Simulation summary

When gaseous MnCl(CO)5⁺ (doublet, cation of: pentacarbonylchloromanganese) is calculated with ωB97X-D3(BJ) (remark: a ground state's spin is unsure), the min. Hirshfeld spin on one CO ligand is -0.01 and the highest Hirshfeld spin density on any one CO ligand is 0.02.
We ran rev-vdW-DF2 on an ordered monolayer of the thiol C10H5F17S (R-SH → RS* + H*, R = 1H,1H,2H,2H-perfluorodecyl, H* on a surface anion) on anatase-type TiO$_{2}$ with a clean exposed (101) plane (surface density 2.07 molecules per nm², 2 in each cell) (remark: not checked against measurements; protons moved, so the layer isn't quite the equation's product) and found that its ΔE$_{rxn}$ per molecule (vs uncoated surface + gas, negative if favourable) is -1.47 eV and its SAM formation energy per area vs the unfunctionalized surface and gas-phase precursor (favorable when negative) is -3.0 eV/nm².
When a surface Hf atom (bonded to 6 O, and to Ru of the adsorbate; 1.9 Å below the adsorbate-free surface's top heavy atom) beside the adsorbed product of the step O-H* + Ru(EtCp)2 → O-Ru(EtCp)* + EtCpH on hydroxylated monoclinic HfO2(-111), with 2.3 terminal OH and 2.3 bridging OH per nm² (coverage 0.76 per nm²) is calculated with r2SCAN on r2SCAN+rVV10 geometries (remark: the product may have lower forms), the atoms-in-molecules (AIM) charge on Hf in the ground state is 2.55 e and the Bader charge on core-ionised Hf, counting the hole's positive charge is 2.63 e.
When the initial uptake of MoF6 with no inhibitor on bare Mo(110) versus amorphous Si2N2O with 1.7 NH2, 3.4 OH and 3.4 NH per nm² (precursor gas at 10 Pa) is calculated with transition-state theory on rev-vdW-DF2//r2SCAN+rVV10 (no better than guessing on published processes) (remark: this method missed its lab check on sticking probabilities; first steps on ideal surfaces, not a film's selectivity; one patch of a glass that a learned potential made; the slab has a lower form; this approach missed its lab check on selectivity; uptake on Mo(110) may be too high), the log10 of the uptake selectivity for Mo(110) over Si$_{2}$N$_{2}$O (ratio of rates) at 250 °C is 3.3, the log10 of the uptake selectivity for Mo(110) over Si$_{2}$N$_{2}$O (ratio of rates) at 400 °C is 3.7 and the log10 of the uptake selectivity for Mo(110) over Si$_{2}$N$_{2}$O (ratio of rates) at 550 °C is 4.0.
We ran LAK on r2SCAN geometries on an O atom (bonded to 3 Ga at 1.85 to 2.00 Å) in Ga-Zn-O in the amorphous phase (Ga:Zn at. ratio 2:1) (quenched, defect-free, sample ID 2) (remark: such values missed their lab check; a learned potential made the glass) and found that its ¹⁷O NMR quadrupolar coupling parameter C_Q is 4.52 MHz.
When an O atom (of a hydroxyl; neighbours Ga at 1.88 Å (which has 4 O), Zn at 2.03 Å (4 O), Zn at 2.14 Å (6 O); H at 1.020 Å; 1.02 Å from the defect) at interstitial H (charge +1; as a hydroxyl; nearest metals Ga at 2.3 Å, Ga at 2.3 Å, Zn at 2.7 Å, In at 2.8 Å and Zn at 3.0 Å) in amorphous In-Ga-Zn oxide (In:Ga:Zn = 2:1:2) is calculated with DFT (r2SCAN) (remark: such values missed their lab check; a learned potential made the glass; the sign means little, as η is near 1), the ¹⁷O NMR quadrupolar coupling parameter C_Q is 3.50 MHz and the electric-field-gradient (EFG) asymmetry η is 0.92.
We ran PW6B95-D3(BJ)//ωB97X-D3(BJ) on the gas-phase reaction MoO$_{2}$Br$_{2}$ + HCOOH → MoO$_{2}$(HCOO)Br + HBr (remark: the same calculation in ωB97M-V missed its lab check on activation energies) and found that its activation enthalpy ΔH‡ at 298 K for the singlet pathway from isolated reactants is 39.5 kJ/mol.
We ran ωB97X-D3(BJ) on gaseous Ti(OMe)4(OH2)⁻ (doublet, in loosely held pieces, anion of: aquatetramethoxotitanium) and found that its energy of zero-point vibrations is 5.144 eV.
When an O atom (bonded to 3 Ga; 3.84 Å from the defect) at an O vacancy holding one H (charge +1; as H on metal; the missing O was bonded to 3 In and 1 Ga; nearest metals In at 2.2 Å, Ga at 2.3 Å, In at 2.3 Å, In at 2.7 Å and Ga at 3.6 Å) in amorphous InGaZnO4 is calculated with LAK on r2SCAN geometries (remark: such values missed their lab check; a learned potential made the glass), the ¹⁷O NMR quadrupolar coupling parameter C_Q is 5.93 MHz.
We ran B2GP-PLYP-D3(BJ)//ωB97X-D3(BJ) on the gas-phase dissociative ionization e⁻ + IrH(PF3) → Ir(PF3) + H⁺ + 2 e⁻ (remark: not checked against measurements; includes a large, rough spin-orbit shift) and found that its thermochemical threshold E$_{th}$(0 K) is 16.29 eV.
When the reaction La* + 3 F* + 3 HNMe2(g) → La vacancy + La(NMe2)3(g) + 3 HF(g) at a top La atom (originally bonded to 9 F) on LaF3(0001) (1.33 nm² cell) is calculated with RPBE//r2SCAN+rVV10 (remark: r2SCAN+rVV10 missed its lab check on which materials etch), the overall reaction energy, normalised to the number of atoms removed is 7.82 eV.
When initially bare bixbyite In2O3(111), after adsorbing 3.4 HBr per nm² (1.78 nm² cell) is calculated with rev-vdW-DF2//r2SCAN+rVV10, the vacuum level offset between the modified and unmodified surfaces (modified minus unmodified), referenced to the bulk-like region of the slab is 0.74 eV.
We ran ωB97X-D3(BJ) on gaseous Ru(CO)4(thf) (name: tetracarbonyl(tetrahydrofuran)ruthenium) and found that its Hirshfeld charge of the ruthenium atom is 0.17 e, its minimum Hirshfeld fragment charge of one carbonyl ligand is -0.12 e, its most positive Hirshfeld charge on a single CO ligand is -0.06 e and its Hirshfeld charge on the tetrahydrofuran ligand is 0.21 e.
When gaseous TeH(OEt)⁺ (doublet, cation of: ethoxohydridotellurium) is calculated with ωB97X-D3(BJ), the energy of zero-point vibrations is 2.110 eV.
We ran harmonic transition-state theory on r2SCAN+rVV10//rev-vdW-DF2 on cyclo[C(CHC)CHCHCHCH]* → CHCHCHCHCCHC* on Rh(111) (remark: the same calculation in rev-vdW-DF2 missed its lab check on barriers; the slab's lower magnetic state isn't used) and found that its log10 of the forward rate constant in s⁻¹ at 200 °C is 0.9, its log10 of the forward rate constant in s⁻¹ at 300 °C is 3.1, its log10 of the forward rate constant in s⁻¹ at 400 °C is 4.5 and its log10 of the reverse rate constant in s⁻¹ at 300 °C is 4.9.
When amorphous indium gallium oxide (In:Ga = 1:5 in atomic ratio) with interstitial oxygen (at a site where it rests at charge 0 as a peroxide ion, with O bonded to Ga at 1.88 Å, Ga at 1.96 Å, and O bonded to Ga at 1.87 Å) is calculated with hybrid DFT (HSE06) (remark: a learned potential made the glass; not checked against measurements, and a related check on crystals missed; a single hole may be bound too weakly; one site in one model), the trap depth E$_{c}$ − E$_{t}$ (-/0) is 0.81 eV, the trap depth E$_{c}$ − E$_{t}$ (2-/-) is 1.59 eV, the acceptor ionization energy (-/0) is 1.98 eV and the trap level E$_{t}$ − E$_{v}$ (2-/-) is 1.20 eV.